Simulation summary

CdInSiF6 (C2) was studied in DFT (r2SCAN), where its average volume per atom equals 14.1 Å3/atom.
Within r2SCAN+rVV10, BaSrBiF2 (I4mm) is found to have an average volume per atom of 25.4 Å3/atom.
Within r2SCAN+rVV10, TaSeAt (F-43m) is found to have an average volume per atom of 27.4 Å3/atom.
Na2PbUCl8 (P2/m) was studied in r2SCAN+U, where its average volume per atom equals 29.9 Å3/atom.